Simulation summary

compound & space group & system & method & remark & result \\
\hline
Si (silicon) & - & substitutional copper impurity, charge +1, spin 1, about C3v symmetry, nucleus: Si with 3 Si at 2.34 to 2.38 Å and 1 Cu at 2.35 Å, 2.35 Å from the atom with the most spin, mean of 3 alike & PBEsol on HSE06 geometries & the ground state is unsure & Voronoi atomic spin population ρ 0.180 electrons \\
beta-silicon nitride & - & carbon in an interstitial position, charge +3, Cs symmetry, local vibrational mode: the highest of 3 & r2SCAN meta-GGA & - & harmonic vibrational frequency shift on substituting ¹³C for the defect's ¹²C -30.3 cm^-1 \\
amorphous InGaO_x (In/Ga = 1/5) & - & Ga atom (bonded to 6 O; 3.36 Å from the defect) at an O vacancy holding two H (charge +2; as one H on metal and a hydroxyl; the missing O was bonded to 1 In and 3 Ga; nearest metals Ga at 1.9 Å, Ga at 2.2 Å, Ga at 2.3 Å, In at 2.5 Å and Ga at 3.6 Å) & LAK on r²SCAN geometries & such values missed their lab check; a learned potential made the glass & gallium-71 quadrupolar coupling C_Q 14.7 MHz \\
[Ti(C$_3$H$_4$O$_3$)(OH)$_2$(H$_2$O)$_2$] dissolved in water & - & distorted octahedral, singlet, ligand bound by 1 alcohol O and 1 carboxyl O; ligand, in any protonation state: L-lactate & B3LYP-D4/C-PCM with no outer waters & - & bond length from Ti to the ligand's alcohol O 1.832 Å; r(Ti–O_carboxyl) 2.049 Å; d(Ti–OH) 1.845 Å; shortest Ti–OH2 bond length 2.178 Å; largest Ti–O$_w$ bond distance 2.243 Å \\
gaseous RuH & - & name: ruthenium monohydride & binary-encounter-Bethe (BEB) theory on Hartree-Fock orbitals with an ωB97M-V threshold & not checked against measurements; its ionization threshold is unsure; Hartree-Fock's electronic state may differ from DFT's & total electron ionization cross section at 70 eV 6.61 Å²; total electron ionization cross section at 100 eV 6.35 Å²; total electron ionization cross section at 200 eV 5.06 Å²; total electron ionization cross section at 500 eV 3.02 Å²; total electron ionization cross section at 1000 eV 1.84 Å² \\
an isolated pair of neutral Fe and Sn atoms & - & lowest electronic state found, relative to the separate atoms & scalar-relativistic r²SCAN & not checked against measurements & interaction energy at a separation of 0.3 Å 8232.4 eV; interaction energy at a separation of 0.35 Å 5552.3 eV; interaction energy at a separation of 0.4 Å 3876.0 eV; interaction energy at a separation of 0.45 Å 2799.5 eV; interaction energy at a separation of 0.5 Å 2039.6 eV; interaction energy at a separation of 0.6 Å 1082.4 eV \\
otherwise H-covered Si(001)-2×1 & - & reaction SbH3(g) → SbH2* + H* (dissociative adsorption; SbH2 goes to the Ge atom and H to the Si atom) at the two atoms of one dimer (bare Si and bare Ge), 2.36 nm² cell & r²SCAN+rVV10 & not checked against measurements & energy of adsorption before reaction, with negative values for bound states -0.84 eV; reaction energy relative to the separated reactants -2.55 eV \\
sphalerite-type GaN with Y occupying 4.17% of the cation sublattice & - & cell and ions relaxed to zero stress, single Ga$_{46}$Y$_2$N$_{48}$ SQS cell & r²SCAN+rVV10 & not checked against measurements & a 4.521 Å \\
Mo (molybdenum) & Im$\bar{3}$m, No. 229 & random distribution of interstitial oxygen, 3.0 defects per 100 lattice sites & DFT (PBEsol) & - & N(E$_F$) 0.64 states/(eV atom) \\
dissociation of AsOBr⁻ into AsBr⁻ and O in the gas phase & - & - & ωB97M-V//ωB97X-D3(BJ) & not checked against measurements & dissociation energy D_0 5.48 eV \\
Co at the Σ5 [001] symmetric tilt grain boundary with (310) boundary plane in fcc Cu & - & sitting substitutionally on Cu positions, solute excess counted as 1.24 solute atoms per nm² & PBEsol + Landauer transport & the same calculation in r2SCAN missed its lab check on pure metals' clean boundaries; the functionals differ widely on the added resistance; what a magnetic solute adds depends strongly on the functional; may not be converged & impurity-induced excess boundary resistance (resistance × area) 0.085 fΩ m²; AR 0.236 fΩ m²; mean probability of electron backscattering at the interface 21.3 %; Landauer conductance per unit area 0.9024 ×10¹⁵ S/m² \\
zinc blende ZnO with Be on 25% of the cation sites & - & stress-free, one quasi-random Zn36Be12O48 cell & DFT (PBEsol) & the same calculation in HSE06 missed its lab check & calculated E$_{gap}$ (counting any defect levels) 1.42 eV \\
a random wurtzite Ga0.75Al0.25N alloy & - & - & r2SCAN meta-GGA & - & mean Bader charge of Ga 1.67 e; mean Bader charge of Al 2.50 e; mean Bader charge of N -1.87 e \\
a-InGaZnO$_4$ & - & O atom (bonded to 3 In at 2.05 to 2.12 Å), non-defective cell, melt-quench realization 1 & r²SCAN with semicore states & such values missed their lab check; a learned potential made the glass & ¹⁷O NMR quadrupolar coupling parameter C_Q 4.88 MHz \\
rock salt AlN with Lu on 41.7% of the cation sites & - & stress-free, one quasi-random Al28Lu20N48 cell & r²SCAN+rVV10 & - & volume per cation 21.37 Å^3 \\
the gas-phase ligand exchange AlH(CH3)2 + Zn(C2H5)2 → Al(C2H5)(CH3)2 + ZnH(C2H5) & - & - & PBE0-D3(BJ)//ωB97X-D3(BJ) & not checked against measurements & ΔH$_r$(T = 298 K) -19.3 kJ/mol \\